Calculations on AlIn2Ga3P6 (Cm) with r²SCAN+D3(BJ) (remark: doubtful: it includes the strain energy of another functional's geometry) yield an enthalpy of mixing ΔH_mix from the Cm end members InGaP2 and AlGaP2 of 1.129 meV per atom.